compound	case	method	remark	result
amorphous In-Ga oxide (In:Ga = 2:1)	In atom (neighbours O at 2.09, 2.10, 2.11, 2.17 and 2.21 Å; nearest metal Ga at 3.07 Å; 2.34 Å from the defect) at an O vacancy (charge +1; the missing O was bonded to 4 In; nearest metals In at 1.9 Å, In at 2.1 Å, In at 2.3 Å, In at 2.5 Å and Ga at 3.4 Å)	r2SCAN meta-GGA	a learned potential made the glass; it may ionize in a larger cell; this form is never the stable one in HSE06	atomic s spin population ρ$_s$ in the PAW sphere 0.009 electrons; spin-up minus spin-down p occupancy of the atom's PAW sphere 0.003 electrons; l = 2 spin population in the atom's PAW augmentation sphere 0.004 electrons
amorphous Ga-Zn oxide (Ga:Zn = 1:1)	Zn atom (neighbours O at 1.93, 1.95, 1.95 and 2.11 Å; nearest metal Zn at 2.75 Å; 3.79 Å from the defect) at an O vacancy (charge +1; the missing O was bonded to 1 Ga and 2 Zn; nearest metals Ga at 1.6 Å, Zn at 1.8 Å, Zn at 2.3 Å, Ga at 3.1 Å and Ga at 3.5 Å)	LAK on r²SCAN geometries	a learned potential made the glass; this form is never the stable one in HSE06	atomic s spin population ρ$_s$ in the PAW sphere -0.001 electrons; spin-up minus spin-down p occupancy of the atom's PAW sphere -0.001 electrons; l = 2 spin population in the atom's PAW augmentation sphere 0.001 electrons
non-crystalline In–Ga–Zn oxide with [In]:[Ga]:[Zn] = 1:1:4	Zn atom (neighbours O at 2.02, 2.02, 2.02 and 2.02 Å; nearest metal Zn at 2.83 Å; 4.18 Å from the defect) at interstitial H (charge 0; as H on metal; nearest metals Zn at 1.8 Å, Zn at 1.9 Å, Zn at 2.9 Å, Zn at 2.9 Å and Ga at 3.2 Å)	LAK on r²SCAN geometries	a learned potential made the glass; this form is never the stable one in HSE06	atomic s spin population ρ$_s$ in the PAW sphere -0.001 electrons; spin-up minus spin-down p occupancy of the atom's PAW sphere -0.001 electrons; l = 2 spin population in the atom's PAW augmentation sphere 0.003 electrons
non-crystalline In–Ga–Zn oxide with [In]:[Ga]:[Zn] = 2:1:1	O atom (neighbours Ga at 1.90 Å (which has 4 O), Zn at 1.92 Å (4 O), In at 2.12 Å (5 O), In at 2.40 Å (6 O); 2.36 Å from the defect) at interstitial H (charge 0; as H on metal; nearest metals Zn at 1.7 Å, In at 2.5 Å, Ga at 2.6 Å, In at 2.7 Å and In at 2.7 Å)	HSE06 on r²SCAN geometries	a learned potential made the glass; this form is never the stable one in HSE06	atomic s spin population ρ$_s$ in the PAW sphere 0.006 electrons; spin-up minus spin-down p occupancy of the atom's PAW sphere 0.093 electrons
am-InGaZnO$_4$	O atom (neighbours Ga at 1.78 Å (which has 3 O), Zn at 1.94 Å (5 O), Zn at 2.05 Å (6 O); 2.83 Å from the defect) at an O vacancy (charge +1; the missing O was bonded to 1 In, 1 Ga and 2 Zn; nearest metals Ga at 1.9 Å, Zn at 2.2 Å, Zn at 2.3 Å, In at 2.5 Å and Zn at 3.3 Å)	LAK on r²SCAN geometries	a learned potential made the glass; it may ionize in a larger cell; this form is never the stable one in HSE06	atomic s spin population ρ$_s$ in the PAW sphere 0.005 electrons; spin-up minus spin-down p occupancy of the atom's PAW sphere 0.049 electrons
non-crystalline In–Ga–Zn oxide with [In]:[Ga]:[Zn] = 5:1:6	O atom (neighbours In at 2.23 Å (which has 6 O), In at 2.36 Å (6 O), Zn at 2.38 Å (5 O), In at 2.39 Å (4 O), In at 2.40 Å (6 O); 2.5 Å from the defect) at an O vacancy (charge +1; the missing O was bonded to 2 In and 2 Zn; nearest metals In at 1.7 Å, In at 2.1 Å, Zn at 2.4 Å, Zn at 2.7 Å and Zn at 2.9 Å)	r2SCAN meta-GGA	a learned potential made the glass; it may ionize in a larger cell; this form is never the stable one in HSE06	atomic s spin population ρ$_s$ in the PAW sphere 0.005 electrons; spin-up minus spin-down p occupancy of the atom's PAW sphere 0.062 electrons
In-Zn-O in the amorphous phase (In:Zn at. ratio 1:2)	Zn atom (neighbours O at 1.97, 1.98, 2.03 and 2.11 Å; nearest metal Zn at 2.90 Å; 3.22 Å from the defect) at interstitial H (charge 0; as H on metal; nearest metals Zn at 1.8 Å, Zn at 1.8 Å, In at 3.0 Å, In at 3.1 Å and Zn at 3.2 Å)	LAK on r²SCAN geometries	a learned potential made the glass; the structure isn't a minimum in HSE06; this form is never the stable one in HSE06	atomic s spin population ρ$_s$ in the PAW sphere -0.002 electrons; spin-up minus spin-down p occupancy of the atom's PAW sphere -0.002 electrons; l = 2 spin population in the atom's PAW augmentation sphere 0.004 electrons
Ga-Zn-O in the amorphous phase (Ga:Zn at. ratio 5:1)	Ga atom (neighbours O at 1.82, 1.86, 1.87 and 1.95 Å; nearest metal Ga at 2.98 Å; 4.5 Å from the defect) at an O vacancy holding one H (charge 0; as H on metal; the missing O was bonded to 3 Ga; nearest metals Ga at 1.5 Å, Ga at 1.8 Å, Ga at 2.1 Å, Ga at 3.2 Å and Ga at 3.7 Å)	HSE06 on r²SCAN geometries	a learned potential made the glass; this form is never the stable one in HSE06	atomic s spin population ρ$_s$ in the PAW sphere 0.003 electrons; spin-up minus spin-down p occupancy of the atom's PAW sphere 0.003 electrons; l = 2 spin population in the atom's PAW augmentation sphere 0.001 electrons
non-crystalline In–Ga–Zn oxide with [In]:[Ga]:[Zn] = 1:1:2	Zn atom (neighbours O at 1.97, 1.98 and 2.01 Å; nearest metal Zn at 2.74 Å; 1.86 Å from the defect) with the most spin in its sphere at an O vacancy (charge +1; the missing O was bonded to 1 In, 1 Ga and 2 Zn; nearest metals Zn at 1.9 Å, Zn at 1.9 Å, In at 2.2 Å, Ga at 2.9 Å and Ga at 3.6 Å)	HSE06 on r²SCAN geometries	a learned potential made the glass; it may ionize in a larger cell; this form is never the stable one in HSE06	atomic s spin population ρ$_s$ in the PAW sphere 0.058 electrons; spin-up minus spin-down p occupancy of the atom's PAW sphere 0.050 electrons; l = 2 spin population in the atom's PAW augmentation sphere 0.007 electrons
In-Ga-O in the amorphous phase (In:Ga at. ratio 1:5)	Ga atom (neighbours O at 1.85, 1.86, 1.87 and 1.88 Å; nearest metal Ga at 2.73 Å; 3.91 Å from the defect) at an O vacancy (charge +1; the missing O was bonded to 1 In and 2 Ga; nearest metals Ga at 1.5 Å, Ga at 2.5 Å, In at 2.6 Å, In at 3.4 Å and Ga at 3.6 Å)	LAK on r²SCAN geometries	a learned potential made the glass; this form is never the stable one in HSE06	atomic s spin population ρ$_s$ in the PAW sphere 0.005 electrons; spin-up minus spin-down p occupancy of the atom's PAW sphere 0.004 electrons; l = 2 spin population in the atom's PAW augmentation sphere 0.001 electrons
amorphous In-Ga-Zn oxide (In:Ga:Zn = 1:3:6)	Ga atom (neighbours O at 1.83, 1.90 and 1.90 Å; nearest metal Zn at 2.93 Å; 1.81 Å from the defect) with the most spin in its sphere at an O vacancy (charge +1; the missing O was bonded to 2 Ga and 1 Zn; nearest metals Ga at 1.8 Å, Zn at 2.2 Å, Ga at 2.3 Å, Zn at 3.1 Å and Ga at 3.1 Å)	r2SCAN meta-GGA	a learned potential made the glass; it may ionize in a larger cell; this form is never the stable one in HSE06	atomic s spin population ρ$_s$ in the PAW sphere 0.135 electrons; spin-up minus spin-down p occupancy of the atom's PAW sphere 0.107 electrons; l = 2 spin population in the atom's PAW augmentation sphere 0.002 electrons
non-crystalline In–Ga–Zn oxide with [In]:[Ga]:[Zn] = 2:1:2	In atom (neighbours O at 2.09, 2.12, 2.19, 2.24, 2.35 and 2.49 Å; nearest metal Zn at 2.97 Å; 4.72 Å from the defect) at an O vacancy (charge +1; the missing O was bonded to 1 In and 2 Ga; nearest metals Ga at 1.6 Å, Ga at 2.0 Å, In at 2.5 Å, Zn at 3.4 Å and Zn at 3.5 Å)	LAK on r²SCAN geometries	a learned potential made the glass; the structure isn't a minimum in HSE06; it may ionize in a larger cell; this form is never the stable one in HSE06	atomic s spin population ρ$_s$ in the PAW sphere 0.001 electrons; spin-up minus spin-down p occupancy of the atom's PAW sphere 0.001 electrons; l = 2 spin population in the atom's PAW augmentation sphere 0.000 electrons
amorphous In-Ga-Zn oxide (In:Ga:Zn = 2:3:1)	O atom (neighbours Zn at 1.93 Å (which has 4 O), In at 2.09 Å (5 O), In at 2.23 Å (6 O); H at 2.02 Å; 2.02 Å from the defect) with the most spin in its sphere at interstitial H (charge 0; as H on metal; nearest metals Zn at 1.8 Å, Ga at 2.2 Å, In at 2.5 Å, Ga at 3.2 Å and Ga at 3.4 Å)	r2SCAN meta-GGA	a learned potential made the glass; the structure isn't a minimum in HSE06; this form is never the stable one in HSE06	atomic s spin population ρ$_s$ in the PAW sphere 0.010 electrons; spin-up minus spin-down p occupancy of the atom's PAW sphere 0.278 electrons
amorphous In-Ga oxide (In:Ga = 1:2)	Ga atom (neighbours O at 1.81, 1.83, 1.89 and 1.89 Å; nearest metal Ga at 2.99 Å; 4.85 Å from the defect) at an O vacancy holding one H (charge 0; as H on metal; the missing O was bonded to 2 Ga; nearest metals Ga at 1.6 Å, Ga at 1.9 Å, Ga at 2.6 Å, In at 3.2 Å and Ga at 3.5 Å)	LAK on r²SCAN geometries	a learned potential made the glass; it may ionize in a larger cell; this form is never the stable one in HSE06	atomic s spin population ρ$_s$ in the PAW sphere 0.004 electrons; spin-up minus spin-down p occupancy of the atom's PAW sphere 0.003 electrons; l = 2 spin population in the atom's PAW augmentation sphere 0.001 electrons
amorphous In-Ga oxide (In:Ga = 1:1)	In atom (neighbours O at 2.07, 2.10, 2.13, 2.19, 2.20 and 2.30 Å; nearest metal In at 3.17 Å; 2.67 Å from the defect) at interstitial H (charge 0; as H on metal; nearest metals Ga at 1.9 Å, Ga at 2.5 Å, In at 2.7 Å, Ga at 2.7 Å and In at 2.7 Å)	HSE06 on r²SCAN geometries	a learned potential made the glass; this form is never the stable one in HSE06	atomic s spin population ρ$_s$ in the PAW sphere -0.002 electrons; spin-up minus spin-down p occupancy of the atom's PAW sphere -0.002 electrons; l = 2 spin population in the atom's PAW augmentation sphere 0.001 electrons
non-crystalline In–Ga–Zn oxide with [In]:[Ga]:[Zn] = 1:3:2	Ga atom (neighbours O at 1.88, 1.92, 1.93 and 1.96 Å; nearest metal Ga at 2.87 Å; 1.7 Å from the defect) at an O vacancy (charge +1; the missing O was bonded to 2 Ga and 1 Zn; nearest metals Ga at 1.7 Å, Ga at 1.7 Å, Zn at 2.6 Å, Ga at 3.3 Å and Zn at 3.5 Å)	r2SCAN meta-GGA	a learned potential made the glass; this form is never the stable one in HSE06	atomic s spin population ρ$_s$ in the PAW sphere 0.017 electrons; spin-up minus spin-down p occupancy of the atom's PAW sphere 0.021 electrons; l = 2 spin population in the atom's PAW augmentation sphere 0.011 electrons
non-crystalline In–Ga–Zn oxide with [In]:[Ga]:[Zn] = 5:1:3	In atom (neighbours O at 2.09, 2.11, 2.12, 2.13 and 2.32 Å; nearest metal Zn at 2.97 Å; 2.2 Å from the defect) at an O vacancy (charge +1; the missing O was bonded to 2 In, 1 Ga and 1 Zn; nearest metals Ga at 2.1 Å, In at 2.2 Å, In at 2.5 Å, Zn at 2.5 Å and In at 3.5 Å)	LAK on r²SCAN geometries	a learned potential made the glass; the structure isn't a minimum in HSE06; it may ionize in a larger cell; this form is never the stable one in HSE06	atomic s spin population ρ$_s$ in the PAW sphere 0.011 electrons; spin-up minus spin-down p occupancy of the atom's PAW sphere 0.013 electrons; l = 2 spin population in the atom's PAW augmentation sphere 0.008 electrons
Ga-Zn-O in the amorphous phase (Ga:Zn at. ratio 2:1)	O atom (neighbours Zn at 1.93 Å (which has 4 O), Ga at 1.96 Å (4 O), Zn at 2.04 Å (4 O), Zn at 2.19 Å (5 O); 3.26 Å from the defect) at an O vacancy (charge +1; the missing O was bonded to 1 Ga and 2 Zn; nearest metals Zn at 1.5 Å, Ga at 2.0 Å, Zn at 2.8 Å, Ga at 3.0 Å and Zn at 3.1 Å)	HSE06 on r²SCAN geometries	a learned potential made the glass; this form is never the stable one in HSE06	atomic s spin population ρ$_s$ in the PAW sphere 0.004 electrons; spin-up minus spin-down p occupancy of the atom's PAW sphere 0.055 electrons
amorphous Ga2O3	Ga atom (neighbours O at 1.82, 1.91 and 1.92 Å; nearest metal Ga at 2.84 Å; 2.06 Å from the defect) with the most spin in its sphere at interstitial H (charge 0; as a hydroxyl; nearest metals Ga at 2.1 Å, Ga at 2.4 Å, Ga at 2.6 Å, Ga at 2.9 Å and Ga at 3.4 Å)	r2SCAN meta-GGA	a learned potential made the glass; this form is never the stable one in HSE06	atomic s spin population ρ$_s$ in the PAW sphere 0.144 electrons; spin-up minus spin-down p occupancy of the atom's PAW sphere 0.127 electrons; l = 2 spin population in the atom's PAW augmentation sphere 0.016 electrons
non-crystalline In–Ga–Zn oxide with [In]:[Ga]:[Zn] = 3:1:2	Ga atom (neighbours O at 1.80, 1.81 and 1.84 Å; nearest metal Zn at 3.02 Å; 2.02 Å from the defect) at an O vacancy (charge +1; the missing O was bonded to 1 In, 1 Ga and 2 Zn; nearest metals Ga at 2.0 Å, Zn at 2.1 Å, Zn at 2.3 Å, In at 2.6 Å and Ga at 3.3 Å)	r2SCAN meta-GGA	a learned potential made the glass; this form is never the stable one in HSE06	atomic s spin population ρ$_s$ in the PAW sphere 0.029 electrons; spin-up minus spin-down p occupancy of the atom's PAW sphere 0.045 electrons; l = 2 spin population in the atom's PAW augmentation sphere 0.011 electrons
In-Zn-O in the amorphous phase (In:Zn at. ratio 1:3)	Zn atom (neighbours O at 1.89, 1.96 and 2.01 Å; nearest metal In at 2.86 Å; 2.28 Å from the defect) at an O vacancy (charge +1; the missing O was bonded to 4 Zn; nearest metals Zn at 1.9 Å, Zn at 2.1 Å, Zn at 2.3 Å, Zn at 2.4 Å and Zn at 3.4 Å)	r2SCAN meta-GGA	a learned potential made the glass; the structure isn't a minimum in HSE06; it may ionize in a larger cell; this form is never the stable one in HSE06	atomic s spin population ρ$_s$ in the PAW sphere 0.007 electrons; spin-up minus spin-down p occupancy of the atom's PAW sphere 0.011 electrons; l = 2 spin population in the atom's PAW augmentation sphere 0.007 electrons
Ga-Zn-O in the amorphous phase (Ga:Zn at. ratio 1:2)	Ga atom (neighbours O at 1.87, 1.93, 1.97, 2.00 and 2.02 Å; nearest metal Ga at 2.80 Å; 5.02 Å from the defect) at an O vacancy (charge +1; the missing O was bonded to 4 Zn; nearest metals Zn at 1.7 Å, Zn at 1.7 Å, Zn at 2.2 Å, Zn at 3.2 Å and Zn at 3.3 Å)	r2SCAN meta-GGA	a learned potential made the glass; the structure isn't a minimum in HSE06; this form is never the stable one in HSE06	atomic s spin population ρ$_s$ in the PAW sphere 0.002 electrons; spin-up minus spin-down p occupancy of the atom's PAW sphere 0.002 electrons; l = 2 spin population in the atom's PAW augmentation sphere 0.001 electrons
In-Zn-O in the amorphous phase (In:Zn at. ratio 1:5)	H atom (neighbours Zn at 1.67 Å (which has 4 O), Zn at 1.72 Å (3 O); nearest O at 2.33 and 2.37 Å) at interstitial H (charge 0; as H on metal; nearest metals Zn at 1.7 Å, Zn at 1.7 Å, Zn at 2.5 Å, Zn at 2.9 Å and Zn at 3.0 Å)	r2SCAN meta-GGA	a learned potential made the glass; the structure isn't a minimum in HSE06; this form is never the stable one in HSE06	atomic s spin population ρ$_s$ in the PAW sphere 0.142 electrons
amorphous In-Ga-Zn oxide (In:Ga:Zn = 3:1:1)	Ga atom (neighbours O at 1.86, 1.87, 1.88 and 1.89 Å; nearest metal Ga at 2.98 Å; 3.97 Å from the defect) at an O vacancy holding one H (charge 0; as H on metal; the missing O was bonded to 2 In, 1 Ga and 1 Zn; nearest metals In at 2.0 Å, In at 2.1 Å, In at 2.5 Å, Zn at 2.6 Å and Ga at 3.2 Å)	HSE06 on r²SCAN geometries	a learned potential made the glass; this form is never the stable one in HSE06	atomic s spin population ρ$_s$ in the PAW sphere 0.003 electrons; spin-up minus spin-down p occupancy of the atom's PAW sphere 0.004 electrons; l = 2 spin population in the atom's PAW augmentation sphere 0.001 electrons